[PET-OMat-S (machine-learned potential)] TaMo10 (C2/m): ΔHf = 0.0 eV per atom
[PBEsol] Pb2Cs4Cl4IBr3 (Amm2, No. 38): ΔHf = -1.6 eV per atom
[MS0] ZnAg2SiO4 (100) (I-4, No. 82), 9.9 Å thick film: electron affinity (EA) = 5.2 eV
[PBEsol+D3(BJ)] CaCs2Cl2I2 (100) (I4/mmm, No. 139), 10.8 Å thick film: ionization energy = 5.2 eV
[PBEsol+DMFT] Rh2Co3 (I4/mmm), (101) surface, 7.7 Å film: largest lasting magnetic moment of any d shell in the paramagnetic regime = 1.340 μ_B, largest unscreened (instantaneous) d-shell local moment = 1.819 μ_B, effective mass enhancement = 2.477
[LDA] Sn8As6SeS (Immm, No. 71) (remark: doubtful: it includes the strain energy of another functional's geometry): ΔHf = -0.1 eV per atom
[r2SCAN+D3(BJ)-ATM] cotunnite HfO2, Ti_{Hf}, 1 of 16 replaced: calculated largest energy gap near the Fermi level = 2.985 eV, calculated E_LUMO − E_HOMO = 2.985 eV [observed: undoped HfO2 (monoclinic, P21/c): band gap 5.8 eV]
[r²SCAN] ZrGeO4 (C2/c, No. 15), Mn_{Zr}, 1 of 4 replaced: lattice parameter a = 6.858 Å, cell length b = 10.67 Å, c = 4.774 Å, average of the 8 shortest interatomic distances from the doping site = 2.185 Å, ΔV_atom/V_atom = -1.600 %